HSE06+BSE run on Ga2S2Te [I4_1md] finished: binding energy of the lowest zero-momentum exciton = 0.374 eV, real part of the complex refractive index at 589 nm with excitonic effects = 2.739